Simulation summary

formula; space group; functional; computed band gap [eV]
MgCdSn2P4; I-4, #82; DD-r²SCANH with spin-orbit coupling; 1.87